Computed values

crystal  space group  method  remark  maximum zone-center phonon frequency (no LO-TO splitting) [cm⁻¹]
LuBiO4  P2/c  PBEsol  without LO-TO splitting  630
AgZnGa  P3m1  PBEsol  without LO-TO splitting  194
V2RhPt3  Pmm2  PBEsol  without LO-TO splitting  244
CaAl2Te4  P4/nbm  PET-OMat-S (machine-learned potential)  without LO-TO splitting  356
ZrAgAl  P-6m2  SevenNet-0 (machine-learned potential)  doubtful: it relaxed to a cell whose proportions differ from the given one's by over 8%; without LO-TO splitting  254
Fe2Co3Ge  P-3m1  PBEsol  without LO-TO splitting  268
Sr2Ni3  P-3m1  PBEsol  without LO-TO splitting  274
KScRu2O6  Imm2  SevenNet-l3i5 (machine-learned potential)  without LO-TO splitting  657
CrIr5  P-62m  SevenNet-l3i5 (machine-learned potential)  without LO-TO splitting  251
SrAuSbTe3  P21/m  PBEsol  without LO-TO splitting  151
MnPt2Al  P4/mmm  PET-OMat-S (machine-learned potential)  not the ground state; without LO-TO splitting  334
Hf2PtS3Se3  Cm  MACE-MPA-0+D3(BJ) (machine-learned potential)  without LO-TO splitting  304